Calculated properties

Compound; Symmetry; Case; Theory; Remark; Result
Si; Fd-3m; ordered alloy with Ge on 1 of 32 Si sites, neutral Si31Ge cell of symmetry I-43m, in shear on (111) along [11-2], other stresses relaxed; PBEsol; "not checked against measurements; earlier instabilities weren't tested"; "τ_ideal (true shear stress, first peak) 6.64 GPa; engineering shear strain γ_m corresponding to the stress maximum 28 %; Δτ_ideal/τ_ideal(pure host) -1.0 %"
AlN; P6₃mc, #186; ordered Ga-for-Al substitution (1 per 8 Al sites), WZ structure, P3m1 Al₇GaN₈ cell, charge state q = 0, (101̄0)[1̄21̄0] shear loading, other σ_ij = 0; r²SCAN; "not checked against measurements; earlier instabilities weren't tested"; "τ_ideal (true shear stress, first peak) 20.2 GPa; engineering shear strain γ_m corresponding to the stress maximum 24.5 %; Δτ_ideal/τ_ideal(pure host) 1.2 %"
GaN; P6₃mc, #186; WZ, (101̄1)[1̄21̄0] shear loading, other σ_ij = 0; RPBE; the same calculation in r2SCAN missed its lab check; τ_ideal (true shear stress, first peak) 21.3 GPa